Computed values

- sternbergite (AgFe₂S₃) (Cmce): r²SCAN antiferromagnetic-to-paramagnetic transition temperature 872 K, mean-field ordering temperature 1570 K, Weiss temperature θ_W -1030 K, magnon bandwidth 244 meV, maximum spin-wave velocity 71 km/s, minimum spin-wave velocity 25 km/s
- SrFeOSe (Cmc2₁): r²SCAN antiferromagnetic-to-paramagnetic transition temperature 221 K, mean-field ordering temperature 572 K, Weiss temperature θ_W -445 K, magnon bandwidth 82 meV, maximum spin-wave velocity 30 km/s, minimum spin-wave velocity 7.0 km/s